Task: estimate the PBE+D3(BJ) result for InPS2Te2 [C2] (-3% biaxial strain in the (001) plane).
Answer: cell volume per atom 28.3 Å³/atom

Q: What does PET-OMat-S (machine-learned potential) give for Nb3IrSi4 [#6]?
A: The cell volume per atom is 15.2 Å³/atom.

Task: estimate the PET-MAD-S 1.6 (machine-learned potential) result for Cs2HgBiF6 [#225].
Answer: cell volume per atom 22.4 Å³/atom

Task: estimate the PBE+D3(BJ) result for ZrSnS2Se2 [#6].
Answer: cell volume per atom 24.0 Å³/atom

Q: What does DFT-PBEsol give for Hf2SnGeO8 [#65] (biaxially strained by -0.75% in the (010) plane)?
A: The cell volume per atom is 11.4 Å³/atom.

Q: What does DFT (LDA) give for AlB3N3P [#156]?
A: The cell volume per atom is 8.2 Å³/atom.

Task: estimate the PBEsol+D3 result for CdHgSTe [#160] (pressurized to 1 GPa).
Answer: cell volume per atom 27.7 Å³/atom

Q: What does DFT-PBE give for PtPdNi2 [Pmmm]?
A: The cell volume per atom is 13.3 Å³/atom.